1. tetragonal germanium(IV) oxide, H_i–V_Ge pair, net charge -2, electron spin 1/2, roughly Cs local symmetry: HSE06 hybrid DFT net spin on all the Ge atoms -0.02 electrons, net spin on all the H atoms 0.00 electrons, net spin on all the O atoms 1.02 electrons
2. zinc-blende SiGe (space group F-43m), N on Si's site, an ordered alloy, charge 0, spin 1/2, about Td symmetry: r2SCAN on HSE06 geometries net spin on all the Ge atoms 0.57 electrons, net spin on all the N atoms 0.09 electrons, net spin on all the Si atoms 0.34 electrons
3. elemental silicon-I, Si_i–Ge_Si pair, net charge +1, electron spin 1/2, roughly Cs local symmetry: HSE06 hybrid DFT (remark: this charge is never the stable one) net spin on all the Ge atoms 0.02 electrons, net spin on all the Si atoms 0.98 electrons